DFT results

Q: What does PET-OMat-S (machine-learned potential) give for As$_3$W$_2$ [C2/m] (+1.6% uniaxial strain parallel to [100])?
A: The volume is 17.9 Å³/atom.

Task: estimate the DFT (r2SCAN) result for SiSn$_{11}$ [Cm].
Answer: energy of formation 0.04 eV/atom

Task: estimate the PBE+D3(BJ) result for MoSeTe [P$\bar{6}$m2] (+1.5% biaxial (0001) strain at constant perpendicular cell length).
Answer: hole mass (harmonic mean over directions) 0.977 m_e, energy relative to the unstrained cell 5.357 meV/atom and mean in-plane stress, positive in tension 2.757 GPa

Task: estimate the SevenNet-0 (machine-learned potential) result for Au$_4$Ru [R$\bar{3}$m].
Answer: volume 17.1 Å³/atom

Task: estimate the GW (G0W0@PBEsol) result for ordered Hf$_{0.25}$Zr$_{0.75}$O$_2$ [P$\bar{4}$2m].
Answer: computed smallest direct gap 5.923 eV

Q: What does rev-vdW-DF2 give for WReTe4 [P-6m2]?
A: The density of states within about 0.2 eV of the Fermi level is 0.600 states/eV per atom, the shear modulus (Hill average) is 18.89 GPa, the Young's modulus (Hill average) is 47.61 GPa, the elastic constant C11 is 69.09 GPa, the elastic constant C12 is 39.01 GPa and the elastic constant C13 is 12.62 GPa.

Q: What does SCAN give for ordered Cd$_{0.5}$Zn$_{0.5}$O [P3m1] ((0001)-plane biaxial strain: -1.5%)?
A: The volume is 13.7 Å³/atom.

Q: What does PET-OMAD-S (machine-learned potential) give for Ge$_3$Hf$_3$N$_8$ [P$\bar{6}$]?
A: The energy of formation is -0.81 eV/atom.